Calculated properties

crystal	symmetry	method	calculated Eg (direct) [eV]
B5PN2Sb2	I-4m2	SCAN+rVV10	0.218